Simulation summary

Y3Sc2AlN6 (P3m1), P3m1 order with 14% unlike pairs
functional: DFT-LDA
remark: doubtful: it includes the strain energy of another functional's geometry
energy relative to the P3m1 order with 29% unlike pairs: 6.465 meV/atom